At the r2SCAN level, Mg on Si's site next to vanadium (V, which isn't a vacancy) on Si's site in 4H-SiC (P63mc) (in its lowest form at each charge) (remark: not checked against measurements) shows a charge-state -1 relaxation volume, Fermi level pinned to the valence band edge of 9.7 Å³, an Ω_rel for q = -1 with E_F at the conduction-band minimum of 9.3 Å³, a change in formation energy per unit tensile biaxial strain in the (001) plane for charge state -1 with the Fermi level at the valence band maximum of -263 meV/%, a strain derivative of the defect formation energy for uniaxial stress along [100] (tensile strain positive), charge state -1, E_F at the VBM, minimum over defect orientations of -109 meV/% and a maximum strain derivative of the defect formation energy over orientations, uniaxial tension along [100], charge state -1, Fermi level at the VBM of -103 meV/%.